Computed values

AgAlGeSe4 (space group I-4) by PET-OMat-S (machine-learned potential) -> arithmetic mean of the Voigt and Reuss shear moduli 15.61 GPa, E_Hill 39.74 GPa, stiffness matrix element C11 42.49 GPa, stiffness matrix element C12 17.80 GPa, stiffness matrix element C13 25.19 GPa, stiffness matrix element C33 42.71 GPa
Ba4SeTe3 (space group Pmmm) by PET-MAD-S 1.6 (machine-learned potential) -> arithmetic mean of the Voigt and Reuss shear moduli 19.83 GPa, E_Hill 49.32 GPa, Poisson's ratio from the Hill-averaged bulk and shear moduli 0.244, speed of sound (longitudinal, polycrystalline) 3.414 km s⁻¹, polycrystalline shear wave velocity 1.987 km s⁻¹, Debye temperature derived from elastic moduli 189.1 K
AlGa4In2N7 (space group Imm2) by GFN1-xTB (tight binding) -> arithmetic mean of the Voigt and Reuss shear moduli 43.55 GPa, E_Hill 113.0 GPa, Poisson's ratio from the Hill-averaged bulk and shear moduli 0.297, Vickers hardness (empirical model) 6.576 GPa, speed of sound (longitudinal, polycrystalline) 5.279 km s⁻¹, polycrystalline shear wave velocity 2.836 km s⁻¹
Cu2K2SeTe (space group P-6m2) by GGA-PBEsol -> arithmetic mean of the Voigt and Reuss shear moduli 21.47 GPa, E_Hill 53.68 GPa, stiffness matrix element C11 98.03 GPa, stiffness matrix element C12 40.90 GPa, stiffness matrix element C13 12.46 GPa, stiffness matrix element C33 39.35 GPa
AlGaSb2 (space group Pmm2) by PET-MAD-S 1.6 (machine-learned potential) -> arithmetic mean of the Voigt and Reuss shear moduli 27.06 GPa, E_Hill 68.76 GPa, Poisson's ratio from the Hill-averaged bulk and shear moduli 0.271, Vickers hardness (empirical model) 4.086 GPa, speed of sound (longitudinal, polycrystalline) 4.219 km s⁻¹, polycrystalline shear wave velocity 2.366 km s⁻¹ [experimental value: Al0.5Ga0.5Sb (alloy, F-43m): Knoop hardness 335 kgf/mm² (polycrystal)]
TiSi5C6 (space group P3m1) by PET-MAD-S 1.6 (machine-learned potential) -> arithmetic mean of the Voigt and Reuss shear moduli 139.5 GPa, E_Hill 339.5 GPa, stiffness matrix element C11 435.5 GPa, stiffness matrix element C12 106.9 GPa, stiffness matrix element C13 61.71 GPa, stiffness matrix element C33 467.1 GPa
Cd2Hg2S3Te (space group R3m) by GGA-PBEsol -> arithmetic mean of the Voigt and Reuss shear moduli 14.63 GPa, E_Hill 40.26 GPa, stiffness matrix element C11 78.65 GPa, stiffness matrix element C12 43.94 GPa, stiffness matrix element C13 38.35 GPa, stiffness matrix element C33 86.62 GPa
Sb2Te2Se (space group P21/m) by GGA-PBEsol -> arithmetic mean of the Voigt and Reuss shear moduli 16.05 GPa, E_Hill 41.76 GPa, Poisson's ratio from the Hill-averaged bulk and shear moduli 0.301, speed of sound (longitudinal, polycrystalline) 2.963 km s⁻¹, polycrystalline shear wave velocity 1.582 km s⁻¹, Debye temperature derived from elastic moduli 169.5 K